According to r²SCAN molecular dynamics, the Te primary knock-on atom (PKA) in diantimony tritelluride (Sb2Te3) (tetradymite, 140-atom cell, T = 0 K, lattice relaxed with r2SCAN+rVV10, knock-on atom with 3 Sb neighbours, direction about 3° from pointing straight away from one of them, 86° from pointing straight at a bonded neighbour, 122° to the c axis, 1.2 Å miss distance from the Te atom 3.7 Å ahead) has a farthest excursion of the struck atom (after a recoil of 6.91 eV) of 2.41 Å, a farthest excursion of the struck atom (after a recoil of 8.29 eV) of 2.65 Å, a farthest excursion of the struck atom (after a recoil of 9.95 eV) of 3.02 Å, a farthest excursion of the struck atom (after a recoil of 10.9 eV) of 3.47 Å and a farthest excursion of the struck atom (after a recoil of 11.9 eV) of 4.10 Å.